Formula  Case  Functional  Effective coordination number of N  Mean bond length of N [Å]
AlN with dual cation substitution by Mg (8.33%) and Hf (8.33%) in the layered-hexagonal (h-BN-type) phase, layers held planar  epitaxially strained to the (0001) plane of the wurtzite phase at -2% biaxial strain, single Al40Mg4Hf4N48 SQS  r2SCAN+rVV10  3.3  1.810
layered hexagonal (held flat) AlN with Sr on 12.5% of the cation sites and Sn on 12.5% of the cation sites  stress-free, one quasi-random Al36Sr6Sn6N48 cell  r2SCAN+rVV10  4.0  1.991
Mg/Sn co-doped rocksalt GaN with 16.7% Mg and 16.7% Sn on the cation sites  fully relaxed, single Ga32Mg8Sn8N48 SQS  r2SCAN+rVV10  5.8  2.141
zinc blende GaN with Zn on 16.7% of the cation sites and Ge on 16.7% of the cation sites  stress-free, one quasi-random Ga32Zn8Ge8N48 cell  r2SCAN+rVV10  3.9  1.937
Zn-W codoped zincblende GaN with 37.5% and 12.5% of the cations replaced, respectively  fully relaxed, single Ga24Zn18W6N48 SQS  r2SCAN+rVV10  3.7  1.952
rock salt GaN with Mg on 4.17% of the cation sites and Ta on 2.08% of the cation sites  stress-free, one quasi-random Ga45Mg2TaN48 cell  r2SCAN+rVV10  5.9  2.108
layered hexagonal (held flat) GaN with Be on 4.17% of the cation sites and Sn on 4.17% of the cation sites  stress-free, one quasi-random Ga44Be2Sn2N48 cell  r2SCAN+rVV10  3.4  1.921